Computed values

| crystal | symmetry | theory | remark | highest optical phonon frequency at Γ [cm⁻¹] |
|---|---|---|---|---|
| AuCuSn2 | Imm2 | PET-MAD-S 1.6 (machine-learned potential) | without LO-TO splitting | 221 |